r2SCAN predicts that Cd₄Te₃S (space group Pm3̄m, no. 221) (remark: doubtful: the cell and its end members may not have kept one structure) has an enthalpy of mixing ΔH_mix from the Fm3̄m end members CdTe and CdS of 67.55 meV atom⁻¹.